formula	functional	remark	result
P213 CoSi(100)/P-3m1 SrZn2As2(0001) interface	r2SCAN+rVV10 with HSE06 band edges	this method failed a lab check: a barrier's change between two metals on one substrate	electron barrier 0.66 eV; hole barrier 0.42 eV
P-6m2 ZrTe(10-10)/I4/mmm Ca4Bi2O(001) interface	r2SCAN+rVV10 with HSE06 band edges	this method failed a lab check: a barrier's change between two metals on one substrate	electron barrier 1.49 eV; hole barrier -0.56 eV
Dy/ZnSe(110) interface	r2SCAN with HSE06 band edges	this method failed a lab check: a barrier's change between two contacts on one III–V crystal; this method failed a lab check: a barrier's change between two nitrides or other such compounds on Si or Ge; 4f levels left out	electron barrier 0.17 eV; hole barrier 2.12 eV
Cmcm NbB(001)/R3c ZnSnO3(11-20) interface	r2SCAN+rVV10 with HSE06 band edges	this method failed a lab check: a barrier's change between two metals on one substrate	electron barrier -0.02 eV; hole barrier 3.16 eV
YSi/AlN(10-10) interface	r2SCAN with HSE06 band edges	this method failed its lab check	electron barrier 2.45 eV; hole barrier 3.15 eV
Mg3La/6H-SiC(0001) interface	r2SCAN with HSE06 band edges	this method failed its lab check	electron barrier 0.90 eV; hole barrier 2.00 eV
IrSi/BP(001) interface	r2SCAN with HSE06 band edges	this method failed a lab check: a barrier's change between two contacts on one III–V crystal; this method failed a lab check: a barrier's change between two nitrides or other such compounds on Si or Ge	electron barrier 1.28 eV; hole barrier 0.67 eV
P-3m1 TiTe2(0001) on P3121 Te(10-10)	r2SCAN+rVV10 with HSE06 band edges	this method failed a lab check: a barrier's change between two metals on one substrate	electron barrier 0.54 eV; hole barrier -0.13 eV
Ba(110) on In2O3(01−12) (corundum structure)	r2SCAN+rVV10 with HSE06 band edges	-	electron barrier -0.70 eV
GdB2/CdTe(110) interface	r2SCAN with HSE06 band edges	this method failed its lab check; 4f levels left out	electron barrier 0.01 eV; hole barrier 1.24 eV
P-6m2 NbN(10-10)/P63/mmc Na3Sb(0001) interface	r2SCAN+rVV10 with HSE06 band edges	this method failed a lab check: a barrier's change between two metals on one substrate	electron barrier 0.89 eV; hole barrier 0.00 eV
Fm-3m CoSi2(111)/P63/mmc ScAl3C3(0001) interface	r2SCAN+rVV10 with HSE06 band edges	this method failed a lab check: a barrier's change between two metals on one substrate	electron barrier 0.98 eV; hole barrier -0.25 eV
Fd-3m YNi2(100)/Cmc21 K2Se3(010) interface	r2SCAN+rVV10 with HSE06 band edges	this method failed a lab check: a barrier's change between two metals on one substrate	electron barrier 0.04 eV; hole barrier 1.44 eV
single-layer MoSSe (Se side down) supported on Rh(110)	r2SCAN+rVV10 with HSE06 band edges	this method failed a lab check: a barrier's change between two contacts, against spectra	electron barrier 0.991 eV; hole barrier 0.956 eV
Pm-3m MgPd(110) on C2/m BaBiO3(111)	r2SCAN+rVV10 with HSE06 band edges	this method failed a lab check: a barrier's change between two metals on one substrate	electron barrier -0.20 eV; hole barrier 0.79 eV
Ru2Si on BAs(001)	r2SCAN with HSE06 band edges	this method failed a lab check: a barrier's change between two contacts on one III–V crystal; this method failed a lab check: a barrier's change between two nitrides or other such compounds on Si or Ge	electron barrier 1.41 eV; hole barrier 0.35 eV